DFT results

With ωB97M-V/SMD//B3LYP-D4, we obtain for wet-chemical Ge-Si bond oxidation in SiGe (GeH$_{2}$(SiH$_{3}$)-SiH$_{3}$ cluster) by aqueous H$_{2}$O$_{2}$ containing HF (3 further explicit waters, etchant at 1 mol/L, its parts already together, one-step oxidation) (remark: this method missed its lab check) an electronic energy of the pre-reaction complex with respect to the separated reactants of -16.9 kJ mol⁻¹, an electronic energy of the transition state relative to the separated reactants (Ge-O forms, Si-O forms, Ge-Si breaks, O-O breaks and 4 H transfers) of 69.3 kJ/mol and a product complex (PC) electronic energy relative to infinitely separated reactants of -456.0 kJ mol⁻¹.
With ωB97M-V/SMD//B3LYP-D4, we obtain for the aqueous oxidation of the Ge-H bond of GeH(GeH3)2-H (a cluster model of germanium) by peracetic acid with HF (3 further explicit waters, etchant at 1 mol/L, its parts already together, one-step oxidation) (remark: this method missed its lab check) an electronic energy of the pre-reaction complex with respect to the separated reactants of -34.3 kJ mol⁻¹ and a product complex (PC) electronic energy relative to infinitely separated reactants of -398.0 kJ mol⁻¹.
With ωB97M-V/SMD//B3LYP-D4, we obtain for the aqueous cleavage of the Si-Si bond of Si(SiH3)(PH2)(OH)-SiH3 (a cluster model of silicon with phosphorus) by F⁻ (3 further explicit waters, etchant at 1 mol/L, associative path) (remark: this method missed its lab check) an electronic energy of the pre-reaction complex with respect to the separated reactants of -44.3 kJ mol⁻¹, an electronic energy of the first transition state (Si-F bond formation) relative to the separated reactants of -36.6 kJ mol⁻¹, a relative electronic energy of the first intermediate (adduct, separated reactants = 0) of -46.2 kJ mol⁻¹, a TS2 electronic energy referenced to the free reactants (Si-Si bond-breaking step) of 1.0 kJ mol⁻¹, an electronic energy of IM2 (bond cleaved, new group attached to the centre) with respect to the isolated reactants of -10.4 kJ mol⁻¹ and an E$_{elec}$(TS3, H transfer) − ΣE_elec(isolated reactants) of -1.4 kJ mol⁻¹.
With ωB97M-V/SMD//B3LYP-D4, we obtain for HF-mediated Ga–P bond scission in the GaP model cluster Ga(OH)$_{2}$(H$_{2}$O)-PH$_{2}$ in water (no further explicit waters, etchant at 1 mol/L, a path on which the metal first binds the new group) (remark: this method missed its lab check; includes the metal's uptake of water; the metal may hold too few waters) an electronic energy of the pre-reaction complex with respect to the separated reactants of -53.9 kJ mol⁻¹, a ΔE$_{elec}$ of TS1 (Ga–F formation, H transfer) vs. separated reactants of -20.8 kJ mol⁻¹, an E$_{el}$(INT1, bond intact, new non-water group on the metal) − E$_{el}$(separated reactants) of -85.0 kJ mol⁻¹, an electronic energy change from the isolated reactants to transition state 2 (2 transfers of hydrogen) of 9.1 kJ mol⁻¹, an electronic energy of the second reaction intermediate referenced to the free reactants (before bond cleavage, metal bearing a new non-water ligand) of -54.9 kJ mol⁻¹ and a ΔE(TS3, Ga–P cleavage) relative to isolated reactants of -34.4 kJ mol⁻¹.
Calculations on the aqueous cleavage of the Ga-O bond of Ga(OH)2(H2O)-OSi(OH)3 (a cluster model of a silicate of Ga) by acid hydrolysis with H3O⁺ (3 further explicit waters, etchant at 1 mol/L, hydrolysis) with ωB97M-V/SMD//B3LYP-D4 (remark: this method missed its lab check; includes the metal's uptake of water; the metal may hold too few waters; forms with a further bridge, which can be much lower, were left out) yield an electronic energy of the pre-reaction complex with respect to the separated reactants of -89.4 kJ mol⁻¹, an E$_{el}$(TS) − ΣE_el(isolated reactants) for Ga–O cleavage of -58.8 kJ mol⁻¹ and a product complex (PC) electronic energy relative to infinitely separated reactants of -69.1 kJ mol⁻¹.
With ωB97M-V/SMD//B3LYP-D4, we obtain for the breaking of the Si-N bond by F⁻(aq) in silicon nitride modeled as the cluster Si(NH$_{2}$)$_{2}$F-NHSiH$_{3}$ (1 further explicit water, etchant at 1 mol/L, associative path) (remark: this method missed its lab check; with so few waters the separated reactants lie too high, so the etchant seems too reactive) an electronic energy of the pre-reaction complex with respect to the separated reactants of -32.5 kJ mol⁻¹, an electronic energy of the first transition state (Si-F bond formation) relative to the separated reactants of -15.5 kJ mol⁻¹, an E$_{el}$(adduct intermediate) − E$_{el}$(separated reactants) of -80.0 kJ mol⁻¹, an electronic energy of TS2 (Si-N bond cleavage and H transfer) relative to the separated reactants of 19.6 kJ mol⁻¹ and a product complex (PC) electronic energy relative to infinitely separated reactants of -96.6 kJ mol⁻¹.
Calculations on the aqueous cleavage of the Ge-Ge bond of Ge(GeH3)2F-GeH3 (a cluster model of germanium) by HF2⁻ (3 further explicit waters, etchant at 1 mol/L, associative path) with ωB97M-V/SMD//B3LYP-D4 (remark: this method missed its lab check) yield an electronic energy of the pre-reaction complex with respect to the separated reactants of -37.7 kJ mol⁻¹, a relative electronic energy of the first intermediate (adduct, separated reactants = 0) of -31.9 kJ mol⁻¹, an electronic energy of the second transition state relative to the separated reactants (Ge-F forms, Ge-Ge breaks and H transfer) of 69.7 kJ/mol, an electronic energy of IM2 (bond cleaved, new group attached to the centre) with respect to the isolated reactants of 65.8 kJ mol⁻¹, an E$_{elec}$(TS3, H transfer) − ΣE_elec(isolated reactants) of 76.4 kJ mol⁻¹ and a product complex (PC) electronic energy relative to infinitely separated reactants of -48.3 kJ mol⁻¹.
With ωB97M-V/SMD//B3LYP-D4, we obtain for attack by OH⁻(aq) on the SiON model cluster Si(NH$_{2}$)$_{2}$(OH)-OSiH$_{3}$ with rupture of the Si–O bond (3 further explicit waters, etchant at 1 mol/L, associative path) (remark: this method missed its lab check) an electronic energy of the pre-reaction complex with respect to the separated reactants of -73.7 kJ mol⁻¹, a ΔE$_{elec}$ of TS1 (Si–O formation, H transfer) vs. separated reactants of -23.7 kJ mol⁻¹, an E$_{el}$(adduct intermediate) − E$_{el}$(separated reactants) of -72.0 kJ mol⁻¹, a ΔE$_{elec}$ of the Si–O bond-breaking transition state TS2 vs. separated reactants of -46.4 kJ mol⁻¹ and a product complex (PC) electronic energy relative to infinitely separated reactants of -74.3 kJ mol⁻¹.
Calculations on the aqueous cleavage of the Si-O bond of Si(SiH3)3-OH (a cluster model of silicon) by HF with H3O⁺ (3 further explicit waters, etchant at 1 mol/L, its parts already together, direct path with no adduct) with ωB97M-V/SMD//B3LYP-D4 (remark: this method missed its lab check) yield an electronic energy of the pre-reaction complex with respect to the separated reactants of -36.2 kJ mol⁻¹, an electronic energy of the transition state relative to the separated reactants (Si-F forms, Si-O breaks and 3 H transfers) of -12.9 kJ/mol and a product complex (PC) electronic energy relative to infinitely separated reactants of -65.6 kJ mol⁻¹.
Calculations on the aqueous cleavage of the Si-Si bond of SiH2(OH)-SiH2PH2 (a cluster model of phosphorus-doped silicon) by HF (3 further explicit waters, etchant at 1 mol/L, associative path) with ωB97M-V/SMD//B3LYP-D4 (remark: this method missed its lab check) yield an electronic energy of the pre-reaction complex with respect to the separated reactants of -28.2 kJ mol⁻¹, a ΔE$_{elec}$ of TS1 (Si–F formation, H transfer) vs. separated reactants of 2.2 kJ mol⁻¹, an E$_{el}$(adduct intermediate) − E$_{el}$(separated reactants) of -8.9 kJ mol⁻¹, an electronic energy of the second transition state relative to the separated reactants (Si-Si breaks and 2 H transfers) of 27.4 kJ/mol and a product complex (PC) electronic energy relative to infinitely separated reactants of -145.0 kJ mol⁻¹.
With ωB97M-V/SMD//B3LYP-D4, we obtain for Si-Si scission by H2O(l) (Si model cluster: Si(SiH$_{3}$)$_{2}$(OH)-SiH$_{3}$) (6 further explicit waters, in pure water, associative path) (remark: this method missed its lab check) an electronic energy of the pre-reaction complex with respect to the separated reactants of -44.3 kJ mol⁻¹, a ΔE$_{elec}$ of TS1 (Si–O formation, 2 H transfers) vs. separated reactants of 33.8 kJ mol⁻¹, a relative electronic energy of the first intermediate (adduct, separated reactants = 0) of 22.4 kJ mol⁻¹, an electronic energy of the second transition state relative to the separated reactants (Si-Si breaks and H transfer) of 38.2 kJ/mol, an electronic energy of IM2 (bond cleaved, new group attached to the centre) with respect to the isolated reactants of 25.5 kJ mol⁻¹ and an E$_{elec}$(TS3, H transfer) − ΣE_elec(isolated reactants) of 37.8 kJ mol⁻¹.
Calculations on the aqueous reaction in which the HO$_{2}$⁻ anion oxidizes the germanium–silicon bond of the SiGe model cluster GeH$_{2}$(SiH$_{3}$)-SiH$_{3}$ (3 further explicit waters, etchant at 1 mol/L, multistep oxidation) with ωB97M-V/SMD//B3LYP-D4 (remark: this method missed its lab check) yield an electronic energy of the pre-reaction complex with respect to the separated reactants of -24.0 kJ mol⁻¹, an electronic energy of the first transition state (Si-O bond formation) relative to the separated reactants of -24.2 kJ mol⁻¹, an electronic energy of the intermediate relative to the separated reactants (with the bond whole) of -41.9 kJ/mol, an electronic energy of the second transition state relative to the separated reactants (Ge-O forms, Ge-Si breaks and O-O breaks) of -8.1 kJ/mol and a product complex (PC) electronic energy relative to infinitely separated reactants of -473.4 kJ mol⁻¹.
Calculations on the aqueous cleavage of the Ga-P bond of Ga(OH)2(H2O)-PH2 (a cluster model of GaP) by water (6 further explicit waters, in pure water, hydrolysis) with ωB97M-V/SMD//B3LYP-D4 (remark: this method missed its lab check; includes the metal's uptake of water; the metal may hold too few waters) yield an electronic energy of the pre-reaction complex with respect to the separated reactants of -77.7 kJ mol⁻¹, an electronic energy of the first transition state relative to the separated reactants (2 H transfers) of 5.4 kJ/mol, an electronic energy of the intermediate relative to the separated reactants (with the bond whole and no new group other than water on the metal) of -37.0 kJ/mol, a ΔE$_{elec}$ of the Ga–P bond-breaking transition state TS2 vs. separated reactants of -49.8 kJ mol⁻¹ and a product complex (PC) electronic energy relative to infinitely separated reactants of -68.4 kJ mol⁻¹.
With ωB97M-V/SMD//B3LYP-D4, we obtain for the aqueous cleavage of the Si-O bond of SiF3-OB(OH)3⁻ (a cluster model of borosilicate glass) by HF with H3O⁺ (3 further explicit waters, etchant at 1 mol/L, its parts already together, associative path) (remark: this method missed its lab check) an electronic energy of the pre-reaction complex with respect to the separated reactants of -86.5 kJ mol⁻¹, a ΔE$_{elec}$ of TS1 (Si–F formation, H transfer) vs. separated reactants of -76.4 kJ mol⁻¹, a relative electronic energy of the first intermediate (adduct, separated reactants = 0) of -120.3 kJ mol⁻¹, an electronic energy of TS2 (H transfer) relative to the separated reactants of -100.8 kJ mol⁻¹, an E$_{elec}$ rel. to isolated reactants (2nd intermediate, adduct) of -107.2 kJ mol⁻¹ and an E$_{elec}$ of the Si–O bond-forming transition state TS3 relative to the sum of the isolated reactant energies of -96.8 kJ mol⁻¹.
With ωB97M-V/SMD//B3LYP-D4, we obtain for the aqueous cleavage of the Si-O bond of Si(OH)3-OH by HF with H3PO4 (3 further explicit waters, etchant at 1 mol/L, its parts already together, associative path) (remark: this method missed its lab check) an electronic energy of the pre-reaction complex with respect to the separated reactants of -36.2 kJ mol⁻¹, a ΔE$_{elec}$ of TS1 (Si–F formation, H transfer) vs. separated reactants of -14.8 kJ mol⁻¹, a relative electronic energy of the first intermediate (adduct, separated reactants = 0) of -39.4 kJ mol⁻¹, an electronic energy of TS2 (H transfer) relative to the separated reactants of -34.7 kJ mol⁻¹, an E$_{elec}$ rel. to isolated reactants (2nd intermediate, adduct) of -56.1 kJ mol⁻¹ and a ΔE(TS3, Si–O cleavage) relative to isolated reactants of -46.6 kJ mol⁻¹.
With ωB97M-V/SMD//B3LYP-D4, we obtain for Cl⁻-induced Ga–O bond scission in the Ga$_{2}$O$_{3}$ model cluster Ga(OH)$_{2}$(H$_{2}$O)-OGa(OH)$_{2}$(H$_{2}$O) in water (3 further explicit waters, etchant at 1 mol/L, a path on which the metal first binds the new group) (remark: this method missed its lab check; includes the metal's uptake of water; the metal may hold too few waters; forms with a further bridge, which can be much lower, were left out) an electronic energy of the pre-reaction complex with respect to the separated reactants of -77.5 kJ mol⁻¹, a ΔE$_{elec}$ of TS1 (Ga–Cl formation, H transfer) vs. separated reactants of -69.5 kJ mol⁻¹, a ΔE$_{el}$ of the intermediate vs. separated reactants (scissile bond intact, new non-aqua ligand on the metal) of -93.2 kJ mol⁻¹, a ΔE$_{elec}$ of the Ga–O bond-breaking transition state TS2 vs. separated reactants of -68.2 kJ mol⁻¹ and a product complex (PC) electronic energy relative to infinitely separated reactants of -78.0 kJ mol⁻¹.
Calculations on F⁻-induced Si–O bond scission in the SiO$_{2}$ model cluster Si(OH)$_{3}$-OSi(OH)$_{3}$ in water (4 further explicit waters, etchant at 1 mol/L, associative path) with ωB97M-V/SMD//B3LYP-D4 (remark: this method missed its lab check) yield an electronic energy of the pre-reaction complex with respect to the separated reactants of -87.1 kJ mol⁻¹, an electronic energy of the first transition state (Si-F bond formation) relative to the separated reactants of -71.5 kJ mol⁻¹, an E$_{el}$(adduct intermediate) − E$_{el}$(separated reactants) of -85.3 kJ mol⁻¹, a ΔE$_{elec}$ of the Si–O bond-breaking transition state TS2 vs. separated reactants of -38.9 kJ mol⁻¹ and a product complex (PC) electronic energy relative to infinitely separated reactants of -57.9 kJ mol⁻¹.
Calculations on the aqueous oxidation of the Si-Si bond of Si(OH)3-SiH3 (a cluster model of silicon) by HO2⁻ (3 further explicit waters, etchant at 1 mol/L, multistep oxidation) with ωB97M-V/SMD//B3LYP-D4 (remark: this method missed its lab check) yield an electronic energy of the pre-reaction complex with respect to the separated reactants of -78.7 kJ mol⁻¹, an electronic energy of the first transition state (Si-O bond formation) relative to the separated reactants of -56.9 kJ mol⁻¹, an E$_{el}$(adduct intermediate) − E$_{el}$(separated reactants) of -72.8 kJ mol⁻¹, an electronic energy of the second transition state relative to the separated reactants (Si-O forms, Si-Si breaks, O-O breaks and H transfer) of -46.0 kJ/mol and a product complex (PC) electronic energy relative to infinitely separated reactants of -628.3 kJ mol⁻¹.
With ωB97M-V/SMD//B3LYP-D4, we obtain for the aqueous cleavage of the Zn-O bond of Zn(OH)(H2O)2-OIn(OH)2(H2O) (a cluster model of an oxide of In, Ga, Zn or Sn, such as IGZO or ITO) by acid hydrolysis with H3O⁺ (3 further explicit waters, etchant at 1 mol/L, hydrolysis) (remark: this method missed its lab check; includes the metal's uptake of water; the metal may hold too few waters; forms with a further bridge, which can be much lower, were left out) an electronic energy of the pre-reaction complex with respect to the separated reactants of -133.7 kJ mol⁻¹, an E$_{el}$(TS) − ΣE_el(isolated reactants) for Zn–O cleavage of -107.5 kJ mol⁻¹ and a product complex (PC) electronic energy relative to infinitely separated reactants of -117.4 kJ mol⁻¹.
With ωB97M-V/SMD//B3LYP-D4, we obtain for Ge–Si bond cleavage in GeH$_{2}$(SiH$_{3}$)-SiH$_{3}$ (a cluster model of SiGe) by OH⁻ in aqueous solution (3 further explicit waters, etchant at 1 mol/L, direct path with no adduct) (remark: this method missed its lab check) an electronic energy of the pre-reaction complex with respect to the separated reactants of -22.3 kJ mol⁻¹, an electronic energy of the intermediate (bond cleaved, new group on the center) relative to the separated reactants of 50.9 kJ mol⁻¹, an electronic energy of TS2 (H transfer) relative to the separated reactants of 73.5 kJ mol⁻¹ and a product complex (PC) electronic energy relative to infinitely separated reactants of -19.7 kJ mol⁻¹.
With ωB97M-V/SMD//B3LYP-D4, we obtain for Si–Ge hydrolysis (cluster: Si(OH)$_{3}$-GeH$_{3}$, model for: SiGe, reagent and solvent: water) (3 further explicit waters, in pure water, associative path) (remark: this method missed its lab check) an electronic energy of the pre-reaction complex with respect to the separated reactants of -40.1 kJ mol⁻¹, an electronic energy of the first transition state (Si-O bond formation) relative to the separated reactants of -1.6 kJ mol⁻¹, a relative electronic energy of the first intermediate (adduct, separated reactants = 0) of -3.5 kJ mol⁻¹, an electronic energy of TS2 (Si-Ge bond cleavage and H transfer) relative to the separated reactants of 24.1 kJ mol⁻¹, an electronic energy of IM2 (bond cleaved, new group attached to the centre) with respect to the isolated reactants of -1.7 kJ mol⁻¹ and an E$_{elec}$(TS3, H transfer) − ΣE_elec(isolated reactants) of 1.9 kJ mol⁻¹.
Calculations on Ge cluster model GeH$_{2}$(OH)-GeH$_{3}$ undergoing Ge-Ge oxidation by peroxyacetic acid in water (3 further explicit waters, etchant at 1 mol/L, multistep oxidation) with ωB97M-V/SMD//B3LYP-D4 (remark: this method missed its lab check) yield an electronic energy of the pre-reaction complex with respect to the separated reactants of -35.4 kJ mol⁻¹, a ΔE$_{elec}$ of TS1 (Ge–O formation, 4 H transfers) vs. separated reactants of 25.9 kJ mol⁻¹, an E$_{el}$(adduct intermediate) − E$_{el}$(separated reactants) of -36.2 kJ mol⁻¹ and a product complex (PC) electronic energy relative to infinitely separated reactants of -422.2 kJ mol⁻¹.
With ωB97M-V/SMD//B3LYP-D4, we obtain for Si nitride Si-N bond cleavage by H$_{2}$PO$_{4}$⁻ (Si(NH$_{2}$)$_{3}$-NH$_{2}$ cluster, aqueous phase) (3 further explicit waters, etchant at 1 mol/L, associative path) (remark: this method missed its lab check) an electronic energy of the pre-reaction complex with respect to the separated reactants of -54.4 kJ mol⁻¹, an electronic energy of the first transition state (Si-O bond formation) relative to the separated reactants of -35.6 kJ mol⁻¹, a relative electronic energy of the first intermediate (adduct, separated reactants = 0) of -89.8 kJ mol⁻¹, an E$_{elec}$ rel. to isolated reactants (2nd intermediate, adduct) of -94.6 kJ mol⁻¹, a ΔE$_{elec}$ of the Si–N bond-breaking transition state TS2 vs. separated reactants of -75.4 kJ mol⁻¹ and a product complex (PC) electronic energy relative to infinitely separated reactants of -157.5 kJ mol⁻¹.
With ωB97M-V/SMD//B3LYP-D4, we obtain for the aqueous cleavage of the Sc-O bond of ScF2(H2O)-OSc(OH)2(H2O) (a cluster model of Sc2O3) by water (3 further explicit waters, in pure water, hydrolysis) (remark: this method missed its lab check; includes the metal's uptake of water; the metal may hold too few waters; forms with a further bridge, which can be much lower, were left out) an electronic energy of the pre-reaction complex with respect to the separated reactants of -148.1 kJ mol⁻¹, an E$_{el}$(TS) − ΣE_el(isolated reactants) for Sc–O cleavage of -95.5 kJ mol⁻¹ and a product complex (PC) electronic energy relative to infinitely separated reactants of -108.9 kJ mol⁻¹.